DFT results

crystal & symmetry & case & theory & remark & result \\
\hline
interstitial N at the Σ3 (111)[1-10] symmetric tilt grain boundary in CsCl-type NiAl & - & 1.76 solute atoms per nm² & LAK + Landauer transport & the same calculation in r2SCAN missed its lab check on pure metals' clean boundaries; may not be converged & solute contribution to the specific grain boundary resistance 0.173 fΩ m²; resistance–area product (RA) 0.891 fΩ m²; mean electron reflection probability 49.0 %; Landauer conductance per unit area 0.5500 ×10¹⁵ S/m² \\
CO$_{2}$ adspecies on the Si termination of Mo$_{3}$Si(110) & - & - & rev-vdW-DF2 & this method missed its lab check & binding energy to the surface (negative if bound) -0.44 eV; formation energy relative to H$_{2}$O(g), CH$_{4}$(g) and H$_{2}$(g) 1.54 eV \\
cubic carbon & #227 & C-C pair ($\mathrm{C_{i}}$–$\mathrm{C_{i}}$), charge -1, spin 1/2, about C1 symmetry, nucleus: C with 3 C at 1.36 to 1.43 Å, part of the defect, 2.21 Å from the atom with the most spin & HSE06 & - & A(¹³C) principal value (smallest in magnitude) 131 MHz; intermediate-magnitude principal value of the ¹³C hyperfine tensor 132 MHz; largest-magnitude principal component of the carbon-13 HFC tensor 228 MHz; core polarisation term of the ¹³C isotropic HFCC -36.0 MHz \\
short-circuited SrRuO$_{3}$/BaTiO$_{3}$/SrRuO$_{3}$ (001) capacitor with a tetragonal P4mm film and RuO$_{2}$-terminated electrodes & - & 17 cation planes thick, ending in BaO, cubic perovskite SrRuO3 strained to fit the film, abrupt single-domain model, with La in place of all the outermost cations at its top interface, polarized away from the top interface & r2SCAN+rVV10 & not checked against measurements & out-of-plane strain at the film centre with respect to bulk constrained to the same in-plane lattice -0.3 %; mean bulk cation–anion polar displacement along the out-of-plane direction 0.14 Å \\
H interstitial in 2:1:2 (In:Ga:Zn) amorphous In-Ga-Zn oxide & - & mean over samples & r2SCAN + transition-state theory & a learned potential made the glass; the activation energy is too high, to judge by measurements & log₁₀ D$_{q}$ (cm² s⁻¹), q = +1, at 100 °C -18.0; log₁₀ D$_{q}$ (cm² s⁻¹), q = +1, at 200 °C -14.5; log₁₀ D$_{q}$ (cm² s⁻¹), q = +1, at 300 °C -12.3; log₁₀ D$_{q}$ (cm² s⁻¹), q = +1, at 400 °C -10.7 \\
bare W(110) against amorphous Si$_{3}$N$_{4}$ having 4.3 NH$_{2}$ and 4.3 NH sites per nm² & - & initial uptake of Mo(CO)6 after the inhibitor pyrrole (100 Pa; a full layer wherever it stays), precursor at 10 Pa & transition-state theory on r2SCAN+rVV10 (no better than guessing on published processes) & this method missed its lab check on sticking probabilities; first steps on ideal surfaces, not a film's selectivity; one patch of a glass that a learned potential made; the slab has a lower form; this approach missed its lab check on selectivity; uptake on Si3N4 is rough; uptake on W(110) is rough & log10(R_W(110)/R_Si$_{3}$N$_{4}$) for uptake at 150 °C -7.2; log10(R_W(110)/R_Si$_{3}$N$_{4}$) for uptake at 250 °C -6.3; log10(R_W(110)/R_Si$_{3}$N$_{4}$) for uptake at 350 °C -5.6 \\
bare W(110) & - & reaction HfCp(NMe2)3 → Hf(C5H5)(NMe2)2* + NMe2* (HfCp(NMe2)3 = (cyclopentadienyl)tris(dimethylamido)hafnium) at a full inhibitor layer of (dimethylamino)trimethylsilane (bound by SiMe3(NMe2) → SiC5H14N* + ½ H2; 2.0 per nm²), 1.48 nm² cell & rev-vdW-DF2//r2SCAN+rVV10 & not checked against measurements; from a constrained structure, not a true saddle; the inhibitors move aside, over an unknown barrier & ΔE$_{TS}$ (vs. separated reactants) 2.39 eV; activation energy E$_{a}$ referenced to the adsorbed state 2.99 eV; shift of the transition-state energy by the inhibitor, inhibited less uninhibited surface, each at its best site 4.77 eV \\
Hf(NEtMe)4 adsorbed on fluorinated monoclinic HfO2(-111), with 18.3 F per nm² & - & coverage 0.76 per nm², intact & r2SCAN+rVV10 & the surface is metastable, as it has a lower form; a bond of the surface opens & substrate deformation energy E$_{def}$,sub 2.47 eV; adsorbate contribution to the deformation energy 1.30 eV; adsorbate-surface interaction energy relative to the deformed fragments -5.35 eV; ΔE$_{c}$,nl on adsorption (nonlocal dispersion term) -0.54 eV \\
pair of neutral C and Cs atoms in vacuum & - & lowest electronic state found, head-on collision, by centre-of-mass energy & scalar-relativistic ωB97M-V & not checked against measurements & minimum interatomic separation R$_{min}$ in a collision at 1000 eV 0.4408 Å; minimum interatomic separation R$_{min}$ in a collision at 3000 eV 0.2785 Å \\
polar orthorhombic (Pca21) HfO2 with Ba on 3.12% of the cation sites and compensating vacancies on 1.56% of the O sites & - & (001) film at -3% biaxial strain, one quasi-random Hf31BaO63 cell, uniform polarization reversal through the tetragonal structure & LDA & not checked against measurements & ferroelectric switching barrier 95.7 meV per formula unit; energy of the polarization-reversed state with respect to the starting state, for a fixed dopant arrangement 60.7 meV per formula unit; spontaneous polarisation along c, taken as half the switched charge 58.3 μC cm⁻² \\
an interstitial O2 molecule in amorphous In-Zn oxide (In:Zn = 1:3) & - & at a site beside a void where it rests at charge 0 as a triplet O2 molecule, with O bonded to Zn at 2.36 Å, and O bonded to Zn at 2.31 Å & r2SCAN & a learned potential made the glass; not checked against measurements, and a related check on crystals missed; one site in one model; includes a lasting rearrangement of the glass & trap depth E$_{c}$ − E$_{t}$ (0/2-) 0.47 eV; trap depth E$_{c}$ − E$_{t}$ (0/1-) 0.61 eV \\
otherwise clean Si(001)-2×1 & - & reaction Al(CH3)2* → AlCH3* + CH3* (decomposition of an adsorbed fragment; the group's CH3 moves to a surface Si atom that is three or more bonds from its site, and its Al atom bonds to a surface Si atom that is two bonds from its site) at the two atoms of one dimer (Si-Al(CH3)2 and Si-CH3), 2.36 nm² cell & transition-state theory on r2SCAN+rVV10 & this method missed its lab check on barriers; a state with two lone dangling bonds may have a lower, spin-polarized form; the surface rearranged as it relaxed & decadic logarithm of the kinetic constant in 1/s from the starting configuration of the reaction path at 400 °C 9.6; decadic logarithm of the kinetic constant in 1/s from the starting configuration of the reaction path at 600 °C 10.3; decadic logarithm of the kinetic constant in 1/s from the starting configuration of the reaction path at 800 °C 10.7; decadic logarithm of the kinetic constant in 1/s from the starting configuration of the reaction path at 1000 °C 11.0 \\